rhombohedral FeF3 in R-3c by PBE+U → theoretical density 3.30 g/cm³; vs lab value: density 3.52 g/cm³ (D0_12)
Cs2SrMgBi2 in Pccm by GGA-PBE → theoretical density 4.85 g/cm³, energy relative to competing phases 16 meV atom⁻¹, cohesive energy per atom 2.19 eV/atom
Sc2CoSi2 in C2/m by r²SCAN → theoretical density 4.24 g/cm³, cohesive energy per atom 5.24 eV/atom, D(EF) 0.545 per eV per atom
Ba3Co2FeO8 in P21/m by r2SCAN+U → theoretical density 5.99 g/cm³, energy relative to competing phases 11 meV atom⁻¹